Computed values

Si(100)-(2×1):H, one H per surface dimer atom, reaction Si-H* + AlCl3 → Si-AlCl2* + HCl (ligand exchange on a hydrogen-ended surface), 1.18 nm² surface cell by ωB97M-V//r2SCAN+rVV10 with a CCSD(T) cluster correction (remark: not checked against measurements) => ΔE_ads before reaction (negative if bound) -0.74 eV, reaction energy from separated reactants to separated products 0.93 eV, energy of reaction from isolated reactants to adsorbed products, before any product desorbs 0.47 eV, E_des of the gaseous product 0.46 eV
α-cristobalite SiO2(101) at a single-silanol coverage of 4.9 groups/nm², etch step (*O)3SiF + HCOOH(g) → (*O)2SiF(OCHO) + *OH (HCOOH breaking the Si-O back bond), 1.63 nm² surface cell by HSE06-D3(BJ)//r2SCAN+rVV10 (remark: not checked against measurements) => energy of adsorption before reaction (negative = favourable) -0.69 eV, product energy minus the sum of the isolated reactant energies 0.68 eV, energy change on forming the product from the separated reactants at the most favourable site identified -0.02 eV
H-covered pseudomorphic Si0.5Ge0.5(001)-2×1 with the in-plane lattice of Si, film strain −2.0%, reaction SiCl2(g) + H* → SiHCl2* (insertion in a surface bond) at a surface Si atom, 2.36 nm² surface cell by r2SCAN+rVV10 (remark: not checked against measurements; one random arrangement of the alloy) => ΔE_ads before reaction (negative if bound) -0.65 eV, reaction energy with the separated reactants as the zero of energy, to the product -2.03 eV
otherwise H-covered 4H-SiC(11-20), reaction H2O(g) → OH* + H* (dissociative adsorption; OH goes to the Si atom and H to the C atom) at two bonded surface atoms (bare Si and bare C), 1.07 nm² cell by rev-vdW-DF2//r2SCAN+rVV10 (remark: not checked against measurements) => ΔE_ads before reaction (negative if bound) -0.89 eV, reaction energy with the separated reactants as the zero of energy, to the product -3.74 eV